DFT results

[a mean-field microkinetic model on optB88-vdW//rev-vdW-DF2 (worse than guessing on published processes)] thermal atomic layer deposition of ruthenium on Ru(0001) from (ethylbenzene)(1,3-cyclohexadiene)ruthenium and then H₂, doses: 10 Pa for 2 s then 100 Pa for 10 s, with 5 s purges, PhEt: ethylbenzene, chd: 1,3-cyclohexadiene (remark: this model missed its lab check; the model has no sink for the precursor's carbon, so any that stays limits growth; no growth of Ru; that may be false, as this functional puts deposition too far uphill): net growth per cycle (GPC) of Ru at 100 °C = 0.013 atoms/nm²